Relaxed structures from a DFT study of interstitial Be at the In core of the 90° Shockley partial in InP (F-43m)

They can include metastable forms and reference structures, such as a clean host or a free molecule. Learned potentials proposed many of the starting structures, and made any amorphous part.

The defect in the dipole's cell (BeIn288P288), relaxed in r2SCAN:
577
Lattice="20.4103 -20.5032 0.021 22.9027 20.5032 -0.0398 0 0 16.707" pbc="T T T"
P 21.219 -17.518 0.019
In 23.605 -16.648 0.028
P 16.28 -14.094 0.015
P 23.51 -14.093 0.015
In 18.695 -13.239 0.016
In 25.884 -13.187 0.012
P 11.417 -10.668 0.023
P 18.674 -10.675 0.007
P 25.872 -10.646 0.003
In 21.087 -9.823 0.007
P 21.136 -7.263 0
P 28.303 -7.278 -0.001
In 8.965 -6.352 0.012
In 23.546 -6.4 -0.001
In 30.701 -6.432 0.016
P 30.769 -3.878 -0.005
P 37.685 -3.918 -0.002
P 8.878 -3.771 0.007
In 3.962 -2.982 0.014
In 1.111 0.431 0.022
In 8.16 0.478 0
In 14.467 0.692 0.049
P 36.878 2.935 0
P 22.076 2.991 -0.015
P 15.041 3.167 0.005
In 39.285 3.846 -0.017
In 10.283 3.917 -0.012
In 17.433 3.932 0.001
In 24.501 3.865 -0.018
P 24.607 6.422 -0.009
P 31.884 6.357 0.033
P 17.454 6.465 0.005
In 34.307 7.244 -0.004
In 12.679 7.274 -0.012
In 19.852 7.299 -0.007
In 27.032 7.267 -0.004
P 12.655 9.803 -0.011
P 19.847 9.845 0
P 27.063 9.834 -0.008
In 15.052 10.644 0.029
In 22.246 10.699 -0.011
In 29.482 10.693 0.005
P 22.187 13.253 -0.014
P 29.454 13.266 -0.015
In 17.39 14.043 -0.006
In 24.59 14.104 -0.019
P 24.459 16.66 -0.032
In 19.631 17.5 -0.025
P 3.54 -0.442 0.088
In 31.878 3.77 0.096
P 15.006 13.183 0.077
In 33.166 -3.06 0.246
P 33.913 -0.619 0.858
P 35.99 -0.603 1.787
In 11.871 0.608 1.765
P 12.75 -3.729 1.935
In 12.669 -6.325 2.026
In 15.261 -2.911 2.039
P 30.025 -0.497 1.986
P 15.747 -0.376 2.013
In 25.378 0.439 1.986
P 17.623 -17.508 2.104
In 20.026 -16.647 2.109
P 19.912 -14.092 2.101
P 27.087 -14.045 2.081
In 15.026 -13.274 2.104
In 22.314 -13.237 2.104
P 15.037 -10.688 2.095
P 22.286 -10.682 2.093
P 29.459 -10.684 2.083
In 31.865 -9.885 2.092
In 10.213 -9.771 2.113
In 17.461 -9.826 2.097
In 24.683 -9.817 2.097
P 31.849 -7.356 2.087
P 17.517 -7.255 2.094
P 24.72 -7.266 2.086
P 10.226 -7.174 2.101
In 19.945 -6.407 2.09
In 27.123 -6.426 2.084
P 27.222 -3.872 2.069
P 5.232 -3.809 2.109
P 20.095 -3.845 2.089
In 36.515 -3.106 2.103
In 22.523 -2.971 2.074
In 29.618 -3.034 2.078
In 7.647 -2.908 2.136
P 22.928 -0.431 2.052
In 4.802 0.438 2.135
In 18.184 0.446 2.051
In 40.845 0.444 2.061
P 4.399 2.982 2.084
P 18.514 2.99 2.088
P 25.71 2.986 2.057
P 11.432 3.093 2.093
In 35.546 3.706 2.091
In 28.172 3.815 2.063
In 6.744 3.922 2.07
In 20.917 3.86 2.08
In 13.826 3.974 2.076
P 35.508 6.314 2.071
P 21.011 6.416 2.083
P 28.246 6.388 2.076
P 13.849 6.495 2.098
In 30.681 7.235 2.124
In 9.07 7.284 2.054
In 16.263 7.282 2.097
In 23.417 7.283 2.081
P 16.251 9.819 2.113
P 23.443 9.842 2.08
P 30.705 9.823 2.093
In 18.643 10.677 2.091
In 25.855 10.699 2.079
P 18.585 13.224 2.091
P 25.818 13.263 2.072
In 20.972 14.091 2.076
In 28.232 14.128 2.077
P 20.838 16.644 2.061
In 23.221 17.511 2.055
P 22.847 20.057 2.058
In 34.23 -6.519 2.211
P 7.281 -0.358 2.226
P 33.035 2.873 2.232
P 34.165 -3.991 2.367
In 32.351 0.39 2.617
P 12.376 -0.495 3.963
In 28.824 0.419 4.028
In 37.111 0.416 4.001
P 13.86 -7.185 4.148
P 30.639 -4.068 4.15
In 11.606 -2.97 4.097
P 26.432 -0.447 4.124
P 39.594 -0.439 4.09
In 21.746 0.439 4.147
P 14.939 3.004 4.146
In 39.283 3.835 4.146
In 24.512 3.851 4.149
P 24.441 16.65 4.145
In 19.641 17.53 4.143
P 21.232 -17.517 4.193
In 23.624 -16.656 4.199
P 16.279 -14.105 4.186
P 23.511 -14.103 4.19
In 18.693 -13.246 4.188
In 25.899 -13.241 4.192
P 11.42 -10.68 4.192
P 18.678 -10.683 4.18
P 25.858 -10.695 4.183
In 28.256 -9.874 4.179
In 13.833 -9.778 4.172
In 21.09 -9.83 4.182
P 21.14 -7.272 4.173
P 28.253 -7.337 4.174
In 30.664 -6.584 4.181
In 16.306 -6.358 4.167
In 23.546 -6.404 4.173
In 9.019 -6.259 4.196
P 37.703 -3.893 4.202
P 16.419 -3.782 4.163
P 23.682 -3.85 4.162
P 9.043 -3.643 4.199
In 3.936 -2.989 4.187
In 18.895 -2.963 4.165
In 26.092 -2.994 4.157
P 3.553 -0.443 4.17
P 19.291 -0.422 4.176
In 1.138 0.435 4.158
In 14.761 0.448 4.201
P 29.358 2.941 4.174
P 22.086 2.985 4.161
P 36.856 2.966 4.164
P 7.879 3.116 4.168
In 17.34 3.856 4.17
In 10.253 3.975 4.214
P 31.879 6.349 4.233
P 17.419 6.406 4.183
P 24.619 6.415 4.161
P 10.266 6.5 4.151
In 34.309 7.228 4.163
In 12.663 7.314 4.187
In 19.82 7.264 4.171
In 27.041 7.274 4.16
P 12.648 9.842 4.178
P 19.833 9.816 4.174
P 27.08 9.846 4.162
In 15.06 10.632 4.209
In 22.231 10.684 4.169
In 29.502 10.723 4.173
P 22.177 13.239 4.164
P 29.503 13.309 4.16
In 17.393 14.062 4.185
In 24.578 14.094 4.158
In 31.86 3.762 4.315
P 15.027 13.163 4.253
In 32.931 -3.114 4.447
In 8.355 0.6 4.382
P 32.243 -0.637 5.086
In 10.823 0.59 5.674
P 30.167 -0.643 5.936
P 17.523 -7.245 6.244
P 20.096 -3.844 6.241
In 29.582 -3.132 6.226
In 22.523 -2.974 6.248
P 36.128 -0.487 6.152
P 22.915 -0.434 6.233
In 40.832 0.431 6.169
In 25.335 0.453 6.231
P 11.451 3.023 6.231
P 25.69 2.996 6.246
In 20.905 3.848 6.246
In 28.137 3.847 6.236
In 13.831 3.885 6.249
P 13.845 6.43 6.25
In 23.414 7.268 6.248
P 25.801 13.239 6.244
In 28.212 14.097 6.242
P 20.837 16.653 6.235
In 23.222 17.522 6.234
P 22.866 20.072 6.204
P 17.607 -17.516 6.277
In 20.017 -16.659 6.281
P 19.906 -14.1 6.279
P 27.087 -14.062 6.293
In 15.067 -13.232 6.273
In 22.31 -13.248 6.28
P 15.053 -10.66 6.255
P 22.28 -10.691 6.274
P 29.457 -10.68 6.276
In 31.859 -9.864 6.293
In 10.216 -9.782 6.281
In 17.474 -9.811 6.262
In 24.678 -9.829 6.27
P 24.707 -7.279 6.265
P 31.846 -7.333 6.294
P 10.228 -7.189 6.277
In 27.115 -6.462 6.27
In 19.949 -6.402 6.255
In 12.668 -6.325 6.264
P 27.188 -3.91 6.258
P 5.195 -3.85 6.265
P 12.74 -3.733 6.271
In 36.5 -3.027 6.273
In 7.597 -2.929 6.269
In 15.247 -2.925 6.287
P 6.989 -0.434 6.3
In 4.617 0.428 6.298
In 18.139 0.438 6.295
P 4.382 2.985 6.275
P 18.495 2.982 6.257
In 35.632 3.833 6.282
In 6.745 3.896 6.283
P 21.006 6.406 6.256
P 28.235 6.41 6.256
P 35.555 6.401 6.256
In 9.068 7.286 6.257
In 16.244 7.263 6.273
In 30.669 7.256 6.3
P 16.247 9.804 6.294
P 23.436 9.827 6.254
P 30.7 9.835 6.267
In 18.641 10.662 6.263
In 25.848 10.678 6.25
P 18.592 13.209 6.263
In 20.972 14.098 6.251
In 34.239 -6.512 6.356
P 15.679 -0.386 6.397
P 33.214 2.932 6.409
P 34.183 -3.979 6.455
In 33.807 0.439 6.807
P 10.552 -0.467 8.021
P 26.615 -0.438 8.247
In 29.116 0.425 8.164
In 37.343 0.39 8.207
P 13.897 -7.244 8.322
In 16.333 -6.401 8.344
P 16.481 -3.843 8.333
P 23.685 -3.838 8.34
In 18.93 -2.988 8.341
In 26.097 -2.964 8.335
In 11.258 -2.938 8.256
P 19.364 -0.454 8.33
P 39.747 -0.449 8.298
In 21.77 0.443 8.321
P 7.941 2.983 8.344
P 22.078 2.99 8.338
P 29.393 2.968 8.3
P 15.019 3.116 8.344
In 39.285 3.846 8.335
In 10.299 3.891 8.326
In 17.399 3.915 8.35
In 24.501 3.862 8.334
P 10.27 6.43 8.331
P 24.604 6.418 8.343
In 34.306 7.24 8.349
In 12.665 7.265 8.335
In 19.845 7.292 8.346
In 27.028 7.258 8.349
P 12.654 9.798 8.342
P 27.053 9.822 8.345
In 22.242 10.694 8.343
P 22.182 13.248 8.339
P 29.434 13.239 8.338
In 17.389 14.043 8.347
In 24.584 14.099 8.334
P 24.451 16.654 8.322
In 19.631 17.5 8.327
P 21.222 -17.518 8.373
In 23.61 -16.651 8.378
P 16.279 -14.094 8.368
P 23.516 -14.095 8.371
In 18.694 -13.237 8.366
In 25.896 -13.2 8.366
P 11.416 -10.674 8.376
P 18.672 -10.672 8.357
P 25.876 -10.657 8.363
In 13.842 -9.818 8.352
In 21.085 -9.821 8.358
In 28.285 -9.84 8.372
P 21.132 -7.26 8.35
P 28.304 -7.288 8.363
In 8.944 -6.39 8.366
In 23.543 -6.397 8.351
In 30.699 -6.433 8.372
P 30.767 -3.879 8.351
P 37.685 -3.918 8.351
P 8.842 -3.83 8.361
In 3.954 -2.991 8.362
P 3.521 -0.452 8.407
In 1.1 0.429 8.362
In 8.175 0.412 8.371
P 36.877 2.934 8.353
In 31.877 3.768 8.449
P 31.883 6.354 8.386
P 17.451 6.452 8.357
P 19.844 9.839 8.354
In 15.049 10.641 8.381
In 29.472 10.674 8.358
P 15.006 13.181 8.43
In 14.58 0.606 8.514
In 33.164 -3.059 8.601
P 33.912 -0.62 9.212
In 12.09 0.559 9.743
P 35.991 -0.604 10.145
P 12.758 -3.748 10.26
P 30.021 -0.496 10.339
In 25.385 0.44 10.338
P 27.094 -14.063 10.444
P 15.036 -10.69 10.449
P 22.283 -10.68 10.445
In 31.862 -9.892 10.443
In 17.46 -9.827 10.45
In 24.68 -9.815 10.447
P 31.847 -7.362 10.441
P 17.515 -7.257 10.448
P 24.717 -7.264 10.438
In 19.942 -6.406 10.442
In 27.12 -6.424 10.439
In 12.672 -6.329 10.375
P 27.219 -3.869 10.423
P 20.095 -3.844 10.441
In 22.522 -2.968 10.427
In 29.616 -3.033 10.432
In 15.28 -2.934 10.399
P 15.911 -0.441 10.442
P 22.938 -0.429 10.404
In 18.288 0.431 10.443
In 40.844 0.442 10.413
P 4.397 2.98 10.444
P 11.462 2.986 10.403
P 18.52 2.985 10.432
P 25.712 2.987 10.41
In 35.545 3.705 10.445
In 28.174 3.814 10.416
In 6.753 3.903 10.394
In 20.917 3.86 10.431
In 13.809 3.953 10.407
P 35.507 6.312 10.426
P 21.012 6.415 10.435
P 28.246 6.386 10.43
P 13.852 6.478 10.437
In 9.091 7.236 10.433
In 16.26 7.277 10.444
In 23.416 7.279 10.434
P 23.438 9.838 10.434
P 30.704 9.817 10.446
In 18.641 10.674 10.444
In 25.85 10.69 10.433
P 18.583 13.221 10.444
P 25.806 13.252 10.426
In 20.969 14.089 10.43
In 28.219 14.11 10.43
P 20.835 16.641 10.415
In 23.218 17.509 10.408
P 22.846 20.056 10.407
P 17.621 -17.51 10.457
In 20.023 -16.647 10.459
P 19.91 -14.091 10.453
In 15.025 -13.275 10.458
In 22.31 -13.236 10.452
P 29.465 -10.722 10.457
In 10.213 -9.777 10.468
P 10.229 -7.185 10.452
P 5.21 -3.831 10.463
In 36.515 -3.106 10.457
In 7.631 -2.956 10.484
P 7.173 -0.415 10.547
In 4.728 0.429 10.468
In 30.682 7.231 10.478
P 16.249 9.814 10.464
In 34.228 -6.522 10.563
P 33.035 2.872 10.586
P 34.165 -3.994 10.72
In 32.35 0.389 10.97
P 12.387 -0.493 12.115
In 11.641 -2.95 12.414
P 39.599 -0.441 12.447
In 28.826 0.42 12.385
In 37.116 0.415 12.354
P 21.224 -17.519 12.546
In 23.612 -16.652 12.547
P 16.277 -14.105 12.541
P 23.503 -14.101 12.542
In 18.691 -13.246 12.54
In 25.89 -13.238 12.534
P 11.42 -10.681 12.55
P 18.675 -10.684 12.534
P 25.854 -10.693 12.533
In 28.255 -9.876 12.53
In 13.833 -9.778 12.528
In 21.086 -9.829 12.533
P 21.137 -7.271 12.526
P 28.252 -7.339 12.527
P 13.862 -7.187 12.502
In 30.663 -6.585 12.533
In 16.311 -6.37 12.531
In 23.542 -6.401 12.525
In 9.025 -6.259 12.542
P 30.639 -4.069 12.503
P 16.431 -3.8 12.53
P 23.68 -3.847 12.515
P 9.06 -3.64 12.542
In 3.929 -2.997 12.54
In 18.902 -2.967 12.523
In 26.09 -2.988 12.51
P 3.533 -0.45 12.535
P 26.432 -0.442 12.481
In 1.121 0.431 12.518
In 14.752 0.426 12.518
In 21.792 0.44 12.521
P 29.359 2.942 12.529
P 14.944 2.991 12.479
P 22.094 2.989 12.513
P 36.856 2.965 12.519
P 7.874 3.122 12.541
In 10.298 3.84 12.499
In 17.343 3.849 12.509
In 39.282 3.834 12.5
In 24.518 3.854 12.503
P 10.297 6.388 12.537
P 17.42 6.401 12.53
P 24.622 6.418 12.514
In 34.31 7.227 12.519
In 12.668 7.298 12.519
In 19.82 7.262 12.523
In 27.044 7.275 12.514
P 12.642 9.826 12.529
P 19.832 9.814 12.527
P 27.082 9.847 12.516
In 22.229 10.681 12.523
In 29.504 10.723 12.526
P 22.173 13.237 12.519
P 29.506 13.309 12.511
In 17.389 14.058 12.538
In 24.574 14.09 12.512
P 24.434 16.646 12.501
In 19.64 17.527 12.497
P 37.702 -3.897 12.556
P 19.357 -0.434 12.572
P 31.879 6.349 12.589
In 15.055 10.623 12.559
P 15.023 13.155 12.606
In 8.085 0.597 12.686
In 31.861 3.762 12.67
In 32.932 -3.114 12.799
P 32.245 -0.638 13.44
In 10.668 0.478 13.632
P 30.17 -0.641 14.292
P 36.131 -0.488 14.505
In 40.834 0.43 14.528
P 17.605 -17.518 14.631
In 20.013 -16.659 14.635
P 19.902 -14.101 14.632
P 27.08 -14.041 14.641
In 15.068 -13.231 14.629
In 22.304 -13.246 14.632
P 15.053 -10.659 14.612
P 22.276 -10.689 14.625
P 29.46 -10.694 14.62
In 31.859 -9.868 14.643
In 10.218 -9.774 14.636
In 17.476 -9.815 14.62
In 24.672 -9.825 14.618
P 17.526 -7.251 14.608
P 24.705 -7.276 14.615
P 31.846 -7.337 14.645
P 10.232 -7.177 14.63
In 27.111 -6.454 14.616
In 19.952 -6.405 14.613
In 12.672 -6.317 14.614
P 27.187 -3.904 14.609
P 5.199 -3.848 14.619
P 20.1 -3.849 14.602
P 12.75 -3.717 14.609
In 29.583 -3.13 14.579
In 7.608 -2.953 14.605
In 22.526 -2.976 14.607
In 36.5 -3.028 14.626
In 15.258 -2.918 14.639
P 22.932 -0.437 14.612
In 18.143 0.448 14.644
In 25.347 0.456 14.597
P 4.373 2.99 14.625
P 18.497 2.99 14.606
P 25.693 3 14.603
In 35.634 3.834 14.636
In 6.721 3.929 14.642
In 13.907 3.918 14.587
In 20.911 3.85 14.597
In 28.14 3.851 14.592
P 13.846 6.447 14.598
P 21.008 6.408 14.609
P 28.237 6.415 14.611
P 35.555 6.401 14.611
In 9.072 7.27 14.594
In 16.256 7.266 14.62
In 23.417 7.27 14.601
P 16.247 9.805 14.647
P 23.439 9.829 14.607
P 30.703 9.841 14.622
In 18.642 10.663 14.616
In 25.851 10.68 14.604
P 18.591 13.209 14.617
P 25.804 13.242 14.598
In 20.972 14.098 14.605
In 28.216 14.098 14.594
P 20.837 16.653 14.59
In 23.222 17.522 14.59
P 22.869 20.072 14.572
In 34.238 -6.515 14.708
P 6.956 -0.456 14.694
P 15.674 -0.373 14.731
In 4.58 0.432 14.665
P 11.567 2.836 14.707
In 30.671 7.261 14.655
P 34.183 -3.981 14.807
P 33.215 2.933 14.764
In 33.811 0.439 15.158
Be 12.024 1.107 15.933
P 10.6 -0.384 16.346
In 29.119 0.426 16.52
In 11.315 -2.932 16.615
P 26.622 -0.438 16.61
In 37.344 0.392 16.559
In 13.842 -9.81 16.707
In 28.28 -9.826 16.705
P 13.896 -7.232 16.678
In 16.334 -6.395 16.701
P 16.477 -3.833 16.694
P 23.689 -3.842 16.697
In 18.93 -2.988 16.696
In 26.099 -2.964 16.69
P 19.34 -0.45 16.692
P 39.746 -0.449 16.654
In 21.755 0.444 16.683
P 7.93 3.027 16.692
P 29.394 2.97 16.656
P 10.28 6.444 16.673
